Calculated properties

We ran r2SCAN+rVV10 on the band of the O-H stretch of hydrogen-bonded OH bonded to Si (the higher in wavenumber of 2 such; one mode per cell) at the reacting site after the step Al-O-H* + Hf(NMe2)4 → Al-O-Hf(NMe2)3* + HNMe2 (earlier: AlMe3 monomer binds at O-H and loses Me as CH4, then H2O replaces the grafted group's Me with OH, releasing CH4 (twice)) on α-cristobalite SiO₂(101) slab bearing 4.9 single silanols (≡Si-OH) per square nanometer of surface (1.6 nm² cell) (remark: the product may have lower forms) and found that its average length of the stretching bonds is 0.994 Å, its longitudinal Cartesian force constant between the bonded atoms is 35.3 eV/Å² and its H···O hydrogen-bond length is 1.67 Å.